{"formula": "the reaction CHCCH* → CHC* + CH* on Si-terminated hexagonal MoSi2(10-11)", "xc": "rev-vdW-DF2", "d(C–C) at the saddle point for the bond being cleaved [Å]": 2.31, "abs(ν_imag) at the TS, rigid slab [1/cm]": 152, "Q_ads^TS (Bader, net) [e]": -3.33, "ΔE_ZPE‡ for the forward reaction [eV]": -0.07}
{"formula": "gas-phase reaction PI3 + NH3 → PI2(NH2) + HI", "xc": "transition-state theory on ωB97M(2)//PBE0-D3(BJ)", "remark": "not checked against measurements; the barrier from the reactants' complex may be much higher", "log10(k′/s⁻¹), with k′ the pseudo-first-order rate constant at 100 Pa co-reactant and 200 °C": -1.0, "log10(k′/s⁻¹), with k′ the pseudo-first-order rate constant at 100 Pa co-reactant and 300 °C": -0.3, "log10(k′/s⁻¹), with k′ the pseudo-first-order rate constant at 100 Pa co-reactant and 400 °C": 0.2}